{"compound": "electron-impact ion-pair formation from gas-phase Co(O)H giving CoO⁺ and H⁻", "method": "B2GP-PLYP-D3(BJ)//ωB97X-D3(BJ)", "remark": "not checked against measurements", "thermochemical threshold energy at 0 K [eV]": 10.68}
{"compound": "gas-phase dissociative ionization e⁻ + Fe(OH)(Me-amd) → Fe(OH)⁺ + Me-amd + 2 e⁻", "system": "Me-amd: N,N'-dimethylacetamidinato", "method": "r2SCAN-D4//ωB97X-D3(BJ)", "remark": "not checked against measurements", "thermochemical threshold energy at 0 K [eV]": 11.58}
{"compound": "gas-phase dissociative electron attachment e⁻ + ZrCl2(OMe) → ZrCl2 + OCH3⁻", "method": "r2SCAN-D4//ωB97X-D3(BJ)", "remark": "not checked against measurements", "thermochemical threshold energy at 0 K [eV]": 3.70}
{"compound": "gas-phase dissociative ionization e⁻ + TiCp(OMe)3 → TiCp(OMe)2 + OCH3⁺ (rearranged) + 2 e⁻", "method": "PBE0-D3(BJ)//ωB97X-D3(BJ)", "remark": "not checked against measurements", "thermochemical threshold energy at 0 K [eV]": 10.72}